First-principles data

Q: What does v2-sregTM give for Fe2PbO4 (Fd-3m) (remark: not the ground state)?
A: The electronic density of states near the Fermi level (within about 0.4 eV) is 0.540 states/eV per atom, the spin polarization near the Fermi level is -41.16 % and the largest on-site spin moment is 3.944 μ_B.

Q: What does PBEsol give for Ba$_2$SrMgAg$_2$ (No. 139)?
A: The electronic density of states near the Fermi level (within about 0.4 eV) is 0.825 states/eV per atom, the Hill-averaged shear modulus G$_H$ is 12.66 GPa, the Hill-averaged Young's modulus is 32.51 GPa, the ω$_{max}$(Γ) of the simulation cell is 155.1 cm⁻¹, the excess enthalpy over a mechanical mixture of P4/mmm Ba$_3$MgAg$_2$ and P4/mmm Sr$_3$MgAg$_2$ is -3.204 meV atom⁻¹ and the Poisson's ratio (Voigt–Reuss–Hill average) is 0.284.

Task: estimate the vdW-DF3-opt1 result for Ba$_2$BeAs$_2$ (No. 36).
Answer: electronic density of states near the Fermi level (within about 0.4 eV) 0.163 states/eV per atom

Q: What does v2-sregTM give for Ti2CoAl2 (P-1)?
A: The electronic density of states near the Fermi level (within about 0.4 eV) is 0.902 states/eV per atom.

Task: estimate the r2SCAN result for PbGe2 (C2/m).
Answer: electronic density of states near the Fermi level (within about 0.4 eV) 0.254 states/eV per atom and ω$_{max}$(Γ) of the simulation cell 271.1 cm⁻¹

Q: What does r2SCAN-L give for Hf$_8$Rh$_2$AgAu (No. 139) (-1% equibiaxial strain in (110))?
A: The electronic density of states near the Fermi level (within about 0.4 eV) is 0.604 states/eV per atom, the ΔE vs. the undeformed cell is 3.080 meV atom⁻¹ and the average in-plane normal stress (+ tensile, − compressive) is -2.221 GPa.

Task: estimate the r2SCAN result for Hf$_3$ZrTi$_2$Au$_3$Cu$_3$ (No. 35) (uniaxial ε_[001] = +2.4%, ε$_⊥$ = 0).
Answer: electronic density of states near the Fermi level (within about 0.4 eV) 0.529 states/eV per atom, ΔE vs. the undeformed cell 6.177 meV atom⁻¹ and uniaxial stress (tension positive) 4.608 GPa

Task: estimate the AM05 result for VIr$_3$Al$_2$ (No. 123).
Answer: electronic density of states near the Fermi level (within about 0.4 eV) 0.455 states/eV per atom

Task: estimate the PBEsol result for SnGe$_7$C$_4$ (No. 156) ([11$\bar{2}$0] axis strained uniaxially by -0.5%).
Answer: electronic density of states near the Fermi level (within about 0.4 eV) 0.172 states/eV per atom, ΔE vs. the undeformed cell 0.238 meV atom⁻¹ and uniaxial stress (tension positive) -0.905 GPa

Q: What does HSE06 give for FeNiPd$_2$P$_2$ (No. 115)?
A: The electronic density of states near the Fermi level (within about 0.4 eV) is 0.168 states/eV per atom and the ω$_{max}$(Γ) of the simulation cell is 458.9 cm⁻¹.

Task: estimate the HSE06 result for CrSe$_2$ (No. 205) (in the unit cell of CrS$_2$).
Answer: electronic density of states near the Fermi level (within about 0.4 eV) 0.123 states/eV per atom, spin polarization near the Fermi level 12.88 % and largest on-site spin moment 2.643 μ_B

Task: estimate the LDA result for Fe6MnPdB4 (Amm2).
Answer: electronic density of states near the Fermi level (within about 0.4 eV) 0.937 states/eV per atom, spin polarization near the Fermi level -11.35 % and largest on-site spin moment 1.974 μ_B

Task: estimate the r2SCAN+D3(BJ)-ATM result for ScZn$_2$ (No. 189).
Answer: electronic density of states near the Fermi level (within about 0.4 eV) 0.473 states/eV per atom and energy relative to the P6/mmm phase 16.63 meV atom⁻¹

Task: estimate the r2SCAN result for Ti$_2$CoPtNi$_2$Zn$_2$ (No. 21).
Answer: electronic density of states near the Fermi level (within about 0.4 eV) 0.460 states/eV per atom, ω$_{max}$(Γ) of the simulation cell 313.3 cm⁻¹ and excess enthalpy over a mechanical mixture of I$\bar{4}$m2 TiPtNiZn and I$\bar{4}$m2 TiCoNiZn 16.27 meV atom⁻¹

Task: estimate the WC result for Zr$_5$VAu$_2$ (No. 115) (remark: not the ground state).
Answer: electronic density of states near the Fermi level (within about 0.4 eV) 1.002 states/eV per atom, spin polarization near the Fermi level -5.27 % and largest on-site spin moment 1.080 μ_B

Task: estimate the PBEsol result for La5Ta2O12 (C2/m) (remark: doubtful: a missing or small moment may come from starting with too little spin, or none).
Answer: electronic density of states near the Fermi level (within about 0.4 eV) 0.091 states/eV per atom